Computed values

At the RPBE on r2SCAN geometries level, Si-for-Mo substitution in amorphous Mo2C (sample mean, one value per site) (remark: not checked against measurements; a learned potential made the glass; sites were chosen for an easy hop of the host's atom) shows a barrier to hop into a neighbouring Mo vacancy of 0.69 eV.

At the DFT (r2SCAN) level, B on Mo's site in amorphous MoN (mean over sites) (remark: not checked against measurements; a learned potential made the glass; other atoms move most in some hops; some hops don't start from their lowest state; the glass settled further at some sites; sites were chosen for an easy hop of the host's atom) shows a barrier to hop into a neighbouring Mo vacancy of 0.69 eV.